DFT results

Crystal & Symmetry & Case & Functional & Remark & Result \\
\hline
Na2CuSiS2Se2 & Fmm2 & - & PET-OMAD-S (machine-learned potential) & without LO-TO splitting & ω$_{max}$(Γ) 506 cm-1 \\
rhombohedral BiFeO$_{3}$ & R3c & (0001)-plane biaxial strain: -3% & MACE-MPA-0 (machine-learned potential) & - & E$_{strained}$ − E$_{unstrained}$ 21.45 meV per atom; mean biaxial stress (tension positive) -8.753 GPa \\